Formula; Space group; System; experiment; Theory; Remark; Result
tetragonal CuAg2PTe4; I-4, no. 82; Ga_i; -; a hydrogen-like model (on r²SCAN+rVV10's band mass); a hydrogen-like estimate; "donor level below the CBM 0.02 eV; deepest defect level measured from the nearest band edge 0.02 eV"
orthorhombic SnTa5; Cmmm, no. 65; -; -; r²SCAN; -; "density 15.36 g cm⁻³; ΔE vs. competing phases 40 meV/atom; cohesive energy (E_coh) 7.22 eV atom⁻¹; N(EF) 0.56 per eV per atom"
orthorhombic BiZr3N; Cmcm, no. 63; (150) facet; -; r²SCAN; -; vacuum work function 3.48 eV
ZrOsSi; P-62m; -; -; r²SCAN; -; atomic volume 15.9 Å³ per atom
Hf11TiO12N8; Pmm2; -; -; r²SCAN; -; magnetic moment 0.00 μB/atom
Ga2Se2S; Imm2; -; -; r²SCAN+rVV10; -; bulk modulus B0 38 GPa
orthorhombic In2Sr3P4; Pnnm, no. 58; -; density = 4.28 g/cm³ (orthorhombic, X-ray density); HSE06; -; "computed smallest valence-to-conduction band separation at the same k-point 1.34 eV; bandgap calculated with spin–orbit coupling (SOC) 1.33 eV; density 4.21 g cm⁻³; ΔE vs. competing phases -15 meV/atom"
triclinic Mo12IrSc7O48; P1, no. 1; -; -; r²SCAN; -; atomic volume 17.9 Å³ per atom
triclinic ReSi7O16; P1, no. 1; -; -; r²SCAN; -; bulk modulus B0 21 GPa
DyMg2Cr3S8; R-3m; -; -; r²SCAN+rVV10; -; "density 3.70 g cm⁻³; ΔE vs. competing phases 59 meV/atom"
Zn2SiO4-IV; -; -; -; an optimally tuned hybrid (PBE-based); -; "tuned fraction of short-range exact exchange 32.5 %; spatial spread of the Wannier orbital on which the hybrid functional is tuned 0.82 Å²"
Bi2O2Te; I4/mmm; interstitial Zn; -; the study of a defect (r²SCAN, against HSE06's band edges); -; "defect formation energy for a midgap Fermi level, minimized over the allowed atomic chemical potentials 2.12 eV; interstitial formation energy at mid-gap (elemental reference) 1.00 eV"
tetragonal MgAg2GeSe4; I-4, no. 82; start: HSE06; -; GW (G0W0@HSE06); -; computed band gap Eg 1.98 eV
SrCu2GeS4; P3121; -; -; a calculation of effective masses (r²SCAN on HSE06's structure, without spin-orbit coupling); -; splitting between the top two valence bands at the VBM 0.07 eV
tetragonal W10CaBa9O40; I-4, no. 82; no spin; -; B3LYP; -; density 6.06 g cm⁻³
tetragonal Al4ZnNi; I41/amd, no. 141; wavelength: 633, thickness: 10; -; r²SCAN, for the best-conducting or the mean polarisation; above a zero of ε1 at 1.83 eV that is too damped to count; lowest plasmon energy ħω_p (highest-conductivity or averaged polarization) 16.06 eV
monoclinic Ni3CoSi4; P21/m, no. 11; (10-2) facet, no spin; -; RPBE; -; vacuum work function 4.91 eV
M'-YTaO4; P2/c; Ru on Ta's site; -; r²SCAN, against HSE06's band edges; -; "donor level below the CBM 3.90 eV; acceptor ionization energy 3.22 eV; deepest defect level measured from the nearest band edge 2.45 eV; photon energy ħω_max at the maximum of the defect emission band 2.46 eV; defect capture barrier Eb (classical) 1.98 eV"
cubic Sn2Dy2O7; Fd-3m, no. 227; -; -; G0W0@r²SCAN; 4f levels left out; computed QP gap at the G0W0 level 5.15 eV
triclinic Ir7AuN16; P1, no. 1; (11-1) facet; -; r²SCAN; -; surface energy per unit area 0.74 J/m^2
double perovskite RuNiLa2O6; -; -; -; r²SCAN; -; "crystal elongation from the Wulff construction 1.04; flatness of the Wulff polyhedron 1.02; fraction of the Wulff shape covered by the predominant {hkl} family 21 %; area-weighted mean surface energy from the Wulff construction 1.348 J/m^2; E_form (5 nm NP) -2.384 eV atom⁻¹; sphericity (Wulff construction) 0.96"
aragonite CaCO3; Pnma; -; -; derived from HSE06, and from the study of self-trapping (r²SCAN+rVV10, with the carrier's self-interaction removed), with any spin-orbit correction; -; computed conduction band minimum relative to the small hole polaron level, with any spin-orbit correction to Eg 4.21 eV
tetragonal Zn15MnGe16P32; I-4, no. 82; -; -; r²SCAN; -; formation energy -0.28 eV atom⁻¹
hexagonal Ag2Pa; P6/mmm, no. 191; (10-11) facet; -; r²SCAN+rVV10; -; vacuum work function 3.74 eV